DFT results

Task: estimate the DFT-r2SCAN result for LaMg3Ga2 (Immm).
Answer: N(EF) 0.20 per eV per atom

Task: estimate the DFT-r2SCAN result for ScHfTi2Sb2 (#107).
Answer: shear modulus G 52.7 GPa, Young's modulus (Y) 136 GPa, ν 0.29, density ρ 7.56 g/cm^3, bulk modulus of elasticity 107 GPa and universal anisotropy index (5G_V/GR + KV/KR − 6) 1.1

Task: estimate the DFT-r2SCAN result for Au2Sb (#63).
Answer: imaginary dielectric function ε2 (interband only) at 3 eV 12 and imaginary dielectric function ε2 (interband only) at 5 eV 4.9

Task: estimate the DFT-r2SCAN result for Sc6AsP2Te3 (#12).
Answer: C_abs/V of a small sphere in water (400–700 nm) 12 μm²/μm³ and C_abs/V of a small sphere in water (700–1350 nm) 9.3 μm²/μm³

Task: estimate the r2SCAN+U result for BaFeBP2O9 (#2).
Answer: net spin moment 0.00 μ_B/atom

Q: What does DFT-r2SCAN give for NiInGa (#216)?
A: The stiffness matrix element C11 is 159 GPa, the stiffness matrix element C12 is 76.9 GPa and the stiffness matrix element C44 is 35.7 GPa.

Q: What does DFT-r2SCAN give for Ce3Ru4Sn13 (#223)?
A: The theoretical band gap in the presence of spin-orbit coupling is 0.00 eV.

Task: estimate the DFT-r2SCAN result for La2Rh (#63).
Answer: N(EF) 0.91 per eV per atom